With HSE03, we obtain for a nanosheet of WMoTe₄ (uniaxially strained by +6% along a shortest lattice vector, transverse dimensions unchanged) a conduction band minimum below the vacuum level of 4.07 eV.
Calculations on hcp Pd (P63/mmc) (+4.5% shear strain between [1-100] and [0001]) with rev-vdW-DF2 yield a theoretical band gap of 0.00 eV. As measured, unstrained Pd (phase not stated) has a band gap of 0 eV (a metal, no gap).
Calculations on Cd₂PI (P3m1) (-2.4% (0001) biaxial strain) with DFT (LDA) yield a cell volume per atom of 29.2 A^3/atom.
Calculations on Ga₃AlP₄ (Amm2) (+1% (001) biaxial strain) with PBEsol+D3 (remark: doubtful) yield an electron effective mass of 0.22 m_e.